DFT results

compound; case; functional; remark; mean polar displacement of Ti along a [Å]; mean polar displacement of Ti along b [Å]; mean polar displacement of Ti along c [Å]
perovskite CaTiO3 with 1 Ca replaced by Na and 1 Ti by Ta in a supercell of 8 formula units; one SQS realization, zero-stress geometry, s.g. P1, a ≤ b ≤ c in pseudocubic notation; DFT (LDA); "not checked against measurements; the perovskite cell's tilts and polarity may come from its cation order; includes local shifts around the defects"; 0.007; 0.003; 0.052